An O atom (bonded to 2 In and 1 Ga at 1.88 to 2.16 Å) in low-density amorphous structure of InGaZnO₄ at 5.24 grams per cubic centimetre (undefected host, quenched structure no. 8) was studied in LAK on r²SCAN geometries (remark: such values missed their lab check; a learned potential made the glass), where its ¹⁷O quadrupolar coupling constant C_Q equals 3.20 MHz.